First-principles data

crystal  space group  case  theory  remark  electron effective mass m* [m₀]
Cs$_{5}$AuO$_{2}$Te  P4/mmm, No. 123  -1.5% uniaxial strain along [001]  revTPSS  doubtful  0.99